DFT results

According to PET-OMAD-S (machine-learned potential), Y6P2Sb3As (space group Cm) has a ΔEf of -1.41 eV/atom.
According to N12, a P-on-N substitution (P_N) (6-fold site) in LaN2OTa (space group Fmm2, no. 42) (sublattice concentration 1/16) (remark: doubtful: it includes the strain energy of another functional's geometry) has a substitutional energy of 2.43 eV.
According to TASK, NaS2Sc (space group R-3m, no. 166) has a computed largest spacing between adjacent energy levels near the Fermi level of 2.699 eV and a computed energy of the lowest unoccupied state relative to the highest occupied state of 2.699 eV.
At the HISS level, an Al-on-Sn substitution (Al_Sn) (next to 4 Hf, 4 Nb and 1 Zr) in HfNb2Sn2Zr (space group I4mm, no. 107) (sublattice concentration 1/10) shows a density of states within about 0.4 eV of the Fermi energy of 0.434 states/eV per atom.
At the vdW-DF2 level, the (100) NbTa7 surface (space group I4/mmm, no. 139) (11.6 Å thick film) shows a computed energy band gap of 0.00 eV.
At the r2SCAN+SOC level, the (311) CuSn2 surface (space group Fm-3m, no. 225) (9.6 Å thick film) shows a density of states within about 0.2 eV of the Fermi energy of 0.412 states/eV per atom.
According to r2SCAN+rVV10, Bi substituting for Te in Zr2N2Te (space group P63/mmc) (1 in 6) has a density of states within about 0.4 eV of the Fermi energy of 0.136 states/eV per atom.
At the r2SCAN+D3(BJ)-ATM level, Ti substituting for Nb (site 2 of 4) in VNb4O12 (space group P1) (1 in 8) shows a substitutional energy of -0.36 eV.
At the optB88-vdW level, a neutral O vacancy (next to 1 Fe and 1 Ti) in Sr3TiFe2O9 (space group P-3m1) (45-atom cell) shows a density of states within about 0.4 eV of the Fermi energy of 0.241 states/eV per atom, an electron spin polarization in an energy window around EF of -39.11 %, a M_tot per cell of 21.39 μ_B and a maximum site-projected spin moment of 3.124 μ_B.
According to HSE03, a Nb-on-Zr substitution (Nb_Zr) (site 1 of 2) in HfO8Zr3 (space group C222, no. 21) (sublattice concentration 1/12) has a computed largest spacing between adjacent energy levels near the Fermi level of 3.697 eV, a computed energy of the lowest unoccupied state relative to the highest occupied state of 1.345 eV, a M_tot per cell of 1 μ_B and a maximum site-projected spin moment of 0.569 μ_B.
According to LAK, Co2Mn2Ni5 (space group C2/m, no. 12) has a density of states within about 0.4 eV of the Fermi energy of 0.633 states/eV per atom, an electron spin polarization in an energy window around EF of -59.99 % and a maximum site-projected spin moment of 3.671 μ_B.
According to DFT-r2SCAN, the (11-20) As3B5PSb surface (space group R3m, no. 160) (3.4 Å thick film) has a surface energy γ of 1.00 J/m².
According to rVV10, NbS3SeW (space group Pm, no. 6) has a density of states within about 0.2 eV of the Fermi energy of 0.463 states/eV per atom, a G_Hill of 31.74 GPa, a VRH Young's modulus of 79.57 GPa and a Voigt-Reuss-Hill Poisson ratio ν_VRH of 0.253.
According to PBEsol+DMFT, the (100) surface of ZrCo2P2 (space group I4/mmm) (3.7 Å film) has a long-time d-shell moment in the paramagnet (maximum over sites) of 0.192 μ_B, a largest instantaneous d-shell magnetic moment of 1.414 μ_B and an effective mass enhancement of 1.286.
According to AM05, BaSe3Sr3Te (space group Pmmm, no. 47) (remark: doubtful: it includes the strain energy of another functional's geometry) has a ΔEf of -1.93 eV/atom.
At the DFT-PBEsol level, the (10-10) hexagonal OZr surface (space group P-62m, no. 189) (7.6 Å thick film) shows a surface energy γ of 2.35 J/m².
At the DFT (LDA) level, BaNb7O9 (space group P4/mmm, no. 123) shows a density of states within about 0.4 eV of the Fermi energy of 0.298 states/eV per atom.
At the r2SCAN+D4 level, a neutral Se vacancy defect (Vac_Se) (site 3 of 5) in MgSe5Te2Zn6 (space group R3m, no. 160) (42-atom cell, chemical potentials of the pure elements) (remark: doubtful: it includes the strain energy of another functional's geometry) shows an E_form of 4.19 eV.
At the DFT-HSE06 level, the (110) Pd5V2 surface (space group C2/c, no. 15) (8.7 Å thick film) shows a computed energy band gap of 0.00 eV.
According to DFT-PBEsol, the (110) AmP surface (space group Fm-3m, no. 225) (11.9 Å thick film) (remark: doubtful) has a density of states within about 0.2 eV of the Fermi energy of 1.420 states/eV per atom.
At the DFT-r2SCAN level, a Fe-on-Al substitution (Fe_Al) (next to 6 Al, 3 Co, 2 Rh and 3 Ru) in Al3CoRhRu (space group P3m1, no. 156) (sublattice concentration 1/18) (remark: doubtful) shows a density of states within about 0.4 eV of the Fermi energy of 0.228 states/eV per atom, an electron spin polarization in an energy window around EF of 1.75 %, a M_tot per cell of 4.231 μ_B and a maximum site-projected spin moment of 3.234 μ_B.
At the OFR2 level, the (010) CdMgO2 surface (space group Pmmn, no. 59) (9.0 Å thick film) (remark: doubtful: it includes the strain energy of another functional's geometry) shows a surface energy γ of 0.79 J/m².
According to DFT-PBEsol, a neutral Al vacancy in TiPdZnAl (space group F-43m) (32-atom cell) has a density of states within about 0.4 eV of the Fermi energy of 0.470 states/eV per atom.
According to DFT-r2SCAN, a (110) film of PbO2 (about 9 Å thick, with S for the outermost O) has an IP of 6.93 eV.
At the rev-vdW-DF2 level, a Na-on-Hf substitution (Na_Hf) (13-fold site) in Hf3Te2 (space group I4/mmm, no. 139) (sublattice concentration 1/15) shows a density of states within about 0.4 eV of the Fermi energy of 0.539 states/eV per atom.
According to DD-RSH-CAM, ilmenite-type LiNbO3 (space group R-3) has a computed largest spacing between adjacent energy levels near the Fermi level of 7.071 eV and a computed energy of the lowest unoccupied state relative to the highest occupied state of 7.071 eV. As measured, LiNbO3 (trigonal, R3c) has a band gap of 4.2 eV (single crystal).
According to DFT-PBEsol, Ge10SiC (space group Cm) has a density of states within about 0.4 eV of the Fermi energy of 0.115 states/eV per atom.
At the DFT-HSE06 level, the (10-10) Pb2S2SnTe surface (space group P-3m1, no. 164) (7.4 Å thick film) shows a computed energy band gap of 1.79 eV.
At the r2SCAN+rVV10 level, FeIn5La (space group P4/mmm, no. 123) (remark: not the ground state) shows a density of states within about 0.4 eV of the Fermi energy of 0.527 states/eV per atom, an electron spin polarization in an energy window around EF of -19.36 % and a maximum site-projected spin moment of 2.500 μ_B.
According to DFT-r2SCAN, Sc substituting for Sr in SrCuO2 (space group Cmcm) (1 in 8) has a lattice parameter a of 3.574 Å, a unit-cell edge length b of 15.81 Å, a c-axis length of 3.958 Å, an average nearest-neighbor distance at the 7-coordinate dopant site of 2.377 Å and a change in cell volume per atom of -2.029 %.
According to MACE-MPA-0 (machine-learned potential), Cu2Ni7 (space group P-62m, no. 189) has a compression modulus of 176 GPa.
According to r2SCAN+SOC, the (110) La2PdZn surface (space group P21/m, no. 11) (10.6 Å thick film) (remark: doubtful: it includes the strain energy of another functional's geometry) has a surface energy γ of 1.07 J/m².